Within CCSD(T)//ωB97X-D3(BJ), the gas-phase dipolar dissociation e⁻ + C2F5CN → CF2CN⁻ + CF3⁺ + e⁻ (parent molecule: pentafluoropropionitrile) (remark: not checked against measurements) is found to have a thermodynamic energy threshold E_thr at 0 K of 10.85 eV. Within PBE0-D3(BJ)//ωB97X-D3(BJ), the ionizing electron collision that splits a free MoO molecule to give O + Mo⁺ + 2e (remark: not checked against measurements) is found to have a thermodynamic energy threshold E_thr at 0 K of 12.24 eV. the gas-phase dissociative electron attachment e⁻ + InMe2(NMe2) → InMe2 + NMe2⁻ was studied in ωB97M-V//ωB97X-D3(BJ) (remark: not checked against measurements), where its thermodynamic energy threshold E_thr at 0 K equals 2.22 eV. Within B2GP-PLYP-D3(BJ)//ωB97X-D3(BJ), the gas-phase dissociative ionization e⁻ + AuMe(CO) → Au(CO) + CH3⁺ + 2 e⁻ (remark: not checked against measurements) is found to have a thermodynamic energy threshold E_thr at 0 K of 13.26 eV. Within PBE0-D3(BJ)//ωB97X-D3(BJ), the gas-phase dissociative electron attachment e⁻ + SiMe(OH)3 → Si(OH)3⁻ + CH3 (remark: not checked against measurements) is found to have a thermodynamic energy threshold E_thr at 0 K of 2.79 eV. the gas-phase ion-pair formation e⁻ + RuCl3(OH) → RuCl3⁺ + OH⁻ + e⁻ was studied in B2GP-PLYP-D3(BJ)//ωB97X-D3(BJ) (remark: not checked against measurements), where its thermodynamic energy threshold E_thr at 0 K equals 10.33 eV. the gas-phase electron-impact dissociative ionization C2F5CH2OH + e⁻ → OH⁺ + CF3CF2CH2 + 2e⁻ (parent molecule: 2,2,3,3,3-pentafluoro-1-propanol) was studied in ωB97M-V//ωB97X-D3(BJ), where its thermodynamic energy threshold E_thr at 0 K equals 16.97 eV. the gas-phase dissociative electron attachment e⁻ + SiCl3(NEt2) → SiCl3⁻ + NEt2 was studied in PBE0-D3(BJ)//ωB97X-D3(BJ) (remark: not checked against measurements), where its thermodynamic energy threshold E_thr at 0 K equals 1.14 eV. Within PBE0-D3(BJ)//ωB97X-D3(BJ), electron-impact cracking of SnH3Br gas to SnH2Br⁺ + H + 2e⁻ (remark: not checked against measurements) is found to have a thermodynamic energy threshold E_thr at 0 K of 10.73 eV. the gas-phase DEA reaction WCl3(NH2) + e⁻ → WCl2(NH2) + Cl⁻ was studied in ωB97M-V//ωB97X-D3(BJ) (remark: not checked against measurements), where its thermodynamic energy threshold E_thr at 0 K equals 0.18 eV. Within B2GP-PLYP-D3(BJ)//ωB97X-D3(BJ), the gas-phase dissociative electron attachment e⁻ + HfCl3(NHtBu) → HfCl3 + NHtBu⁻ (remark: not checked against measurements) is found to have a thermodynamic energy threshold E_thr at 0 K of 3.93 eV. Within r2SCAN-D4//ωB97X-D3(BJ), the gas-phase dipolar dissociation e⁻ + Hf(OH) → Hf⁺ + OH⁻ + e⁻ (remark: not checked against measurements; an atom's spin-orbit lowering may be too small) is found to have a thermodynamic energy threshold E_thr at 0 K of 10.56 eV. electron-impact cracking of HfOI2 gas to HfOI⁺ + I + 2e⁻ was studied in ωB97M-V//ωB97X-D3(BJ) (remark: not checked against measurements), where its thermodynamic energy threshold E_thr at 0 K equals 11.04 eV. the gas-phase dissociative electron attachment e⁻ + SbOF → SbF⁻ + O was studied in PBE0-D3(BJ)//ωB97X-D3(BJ) (remark: not checked against measurements), where its thermodynamic energy threshold E_thr at 0 K equals 3.23 eV. Within r2SCAN-D4//ωB97X-D3(BJ), the gas-phase ion-pair formation e⁻ + SiMe2F(NHSiMe3) → SiMeF(NHSiMe3)⁺ + CH3⁻ + e⁻ (remark: not checked against measurements) is found to have a thermodynamic energy threshold E_thr at 0 K of 9.95 eV. the gas-phase dissociative electron attachment e⁻ + GeMe3(OtBu) → GeMe3 + OtBu⁻ was studied in PBE0-D3(BJ)//ωB97X-D3(BJ) (remark: not checked against measurements), where its thermodynamic energy threshold E_thr at 0 K equals 2.16 eV. Within B2GP-PLYP-D3(BJ)//ωB97X-D3(BJ), the gas-phase dissociative ionization e⁻ + GaMe3 → GaMe2⁺ + CH3 + 2 e⁻ (remark: not checked against measurements) is found to have a thermodynamic energy threshold E_thr at 0 K of 9.05 eV. the gas-phase dissociative electron attachment e⁻ + BMe2(OMe) → BMe(OMe) + CH3⁻ was studied in PBE0-D3(BJ)//ωB97X-D3(BJ) (remark: not checked against measurements), where its thermodynamic energy threshold E_thr at 0 K equals 4.31 eV. the gas-phase dissociative electron attachment e⁻ + MoO2Cl2(SMe2) → MoOCl2(SMe2)⁻ + O was studied in B2GP-PLYP-D3(BJ)//ωB97X-D3(BJ) (remark: not checked against measurements), where its thermodynamic energy threshold E_thr at 0 K equals 4.36 eV. the gas-phase dissociative electron attachment e⁻ + MoCl3(NEt2) → MoCl2(NEt2)⁻ + Cl was studied in ωB97M-V//ωB97X-D3(BJ) (remark: not checked against measurements), where its thermodynamic energy threshold E_thr at 0 K equals 2.04 eV. Within ωB97M-V//ωB97X-D3(BJ), the gas-phase dissociative electron attachment e⁻ + InMe(AsH3) → In(AsH3) + CH3⁻ (remark: not checked against measurements) is found to have a thermodynamic energy threshold E_thr at 0 K of 2.31 eV. the gas-phase ion-pair formation e⁻ + WCp(CO)2 → W(CO)2⁺ + Cp⁻ + e⁻ was studied in PBE0-D3(BJ)//ωB97X-D3(BJ) (remark: not checked against measurements; a ground state's spin is unsure), where its thermodynamic energy threshold E_thr at 0 K equals 10.46 eV. the gas-phase dissociative ionization e⁻ + Si2Cl6 → SiCl3⁺ + SiCl3 + 2 e⁻ was studied in CCSD(T)//ωB97X-D3(BJ) (remark: not checked against measurements), where its thermodynamic energy threshold E_thr at 0 K equals 11.19 eV. the electron-attachment-induced fragmentation of vapor-phase ZnCl(NH2) into Zn(NH2)⁻ and neutral Cl was studied in CCSD(T)//ωB97X-D3(BJ) (remark: not checked against measurements), where its thermodynamic energy threshold E_thr at 0 K equals 3.44 eV.